Calculated properties

crystal, space group, system, method, computed band gap [eV]
Na2CaHfTe4, P2/m, -0.8% biaxial strain in the (001) plane, HISS+SOC, 0.86